strontium gold arsenide (SrAuAs2) (Cmcm, #63) by r2SCAN meta-GGA → volume-normalised absorption cross-section of a small spherical particle in water over 400–700 nm 21 μm²/μm³, volume-normalised absorption cross-section of a small spherical particle in water over 700–1350 nm 7.4 μm²/μm³